First-principles data

BeGa4S7 (space group C2); DFT (r2SCAN); electronic permittivity by r2SCAN: 5.56
Zn₁₀Ni₃O₁₆ (space group C2/m, monoclinic); DFT (r2SCAN); electronic permittivity by r2SCAN: 7.49